{"formula": "transition state of the gas-phase silylation TaH3Cp2 + Si2H6 → TaH2(SiH3)Cp2 + SiH4", "case": "singlet path", "xc": "ωB97X-D3(BJ)", "breaking tantalum–hydrogen bond distance [Å]": 1.77, "Mayer bond order of the breaking Ta–H bond": 0.67, "interatomic distance of the Si–Si bond undergoing cleavage [Å]": 2.43, "Mayer bond order of the breaking Si-Si bond": 0.78, "Ta-Si distance (forming bond) [Å]": 3.06, "Mayer bond order of the incipient Ta···Si bond": 0.34}